DFT results

According to r2SCAN+U, monoclinic Ce2OCl3 in C2/m, #12 has a principal EFG component V_zz at the O site of 0.65 ×10²¹ V/m², an asymmetry parameter of the electric field gradient at O of 0.68, an absolute value of the nuclear quadrupole coupling constant of oxygen of 0.405 MHz and a highest nuclear quadrupole resonance frequency of oxygen of 0.113 MHz.
According to r2SCAN meta-GGA, GdYPt4Sn2 in P-6m2 has a volume per atom of 20.3 Å³/atom.
At the r2SCAN + spin-orbit coupling level, triclinic C16H12ClNO3 in P-1, #2 shows a spin splitting of the valence band of 0.00 meV, a VB spin-splitting coefficient α of 0.00 eV Å, a CB spin splitting of 0.00 meV and a conduction-band spin-splitting constant α of 0.00 eV Å.
At the r2SCAN+rVV10 level, monoclinic La4Bi2SbTe in P2/m, #10 shows a σ_abs/V for a small spherical nanoparticle in water at λ = 400–700 nm of 11 μm²/μm³ and a σ_abs/V for a small spherical nanoparticle in water at λ = 700–1350 nm of 3.1 μm²/μm³.
At the r2SCAN+rVV10 level, triclinic C30H22 in P-1, #2 shows a ΔE_f of 0.02 eV per atom.
According to r2SCAN meta-GGA, Kurrol's salt (sodium metaphosphate) in P2_1/c, #14 has a calculated E_g (direct) of 6.17 eV.
According to r2SCAN meta-GGA, orthorhombic Mg2Rh3Si in Cmmm, #65 has a reflectance at a wavelength of 450 nm of 49 %, a reflectance at a wavelength of 550 nm of 52 %, a reflectance at a wavelength of 633 nm of 54 % and a reflectance at a wavelength of 650 nm of 54 %.
According to r2SCAN+rVV10 shifted to the HSE06 gap, monoclinic RbHgCl2F in P2_1/m, #11 has a n at 589 nm along the indicatrix axis 29° from the crystallographic c axis of 1.74, a refractive index along the b axis at 589 nm of 1.84 and a refractive index at 589 nm for light polarized at 42° to a of 1.86.
At the r2SCAN meta-GGA level, 119Sn Mössbauer spectroscopy of tetragonal TiPd6Sn in P4/mmm, #123 shows a δ(Sn) relative to CaSnO3 or SnO2 of 1.70 mm/s, a Sn Mössbauer ΔE_Q of -0.10 mm/s, a principal EFG component V_zz at the Sn site of 1.26 ×10²¹ V/m² and an asymmetry parameter of the electric field gradient at Sn of 0.00.
At the r2SCAN meta-GGA level, Y3Ru2Zn in P4/mmm shows a distance between the nearest yttrium and ruthenium atoms of 2.91 Å and a distance between the nearest yttrium and zinc atoms of 3.10 Å.
According to r2SCAN+U, rhombohedral Ni5Nb(PO4)6 in R3, #146 has an O 2p electron count per atom (filled states) of 5.0 and an oxygen 2p band centre (filled states only, valence band top at zero) of -3.15 eV.
At the r2SCAN meta-GGA level, orthorhombic La2RuIrIn4 in Amm2, #38 shows an average interband dielectric loss factor ε″ over the 800–2500 nm band of 22.